Computed values

Crystal & Space group & Theory & CB-edge spin splitting Δ$_{c}$ from HSE06 [meV] & HSE06 k-linear spin-splitting coefficient at the CBM [eV Å] & Relative weight of the Rashba component in the HSE06 conduction-band-edge spin texture [%] & Proportion of conduction band edge spin polarization along one axis, HSE06 hybrid functional [%] & Overall proportion of CBM spin polarization along one axis from HSE06 [%] & HSE06 VBM valley splitting [meV] \\
\hline
trigonal AgTaS$_{3}$ & P3$_{1}$ & HSE06 with spin-orbit coupling & 9 & 0.14 & 4 & 65 & 34 & 0.000 \\